DFT results

Q: What does SOGGA give for W2AlInO8 (Cm)?
A: The alloy formation enthalpy from the C2/m parent compounds WAlO4 and WInO4 is 16.47 meV per atom.